| Compound | Symmetry | Theory | Remark | Mixing energy relative to MnPd5Ni6 and MnAu5Ni6 in the Pmm2 structure [meV atom⁻¹] |
|---|---|---|---|---|
| MnPdAu4Ni6 | Pmm2, orthorhombic | DFT-r2SCAN | doubtful: it includes the strain energy of another functional's geometry | -11.32 |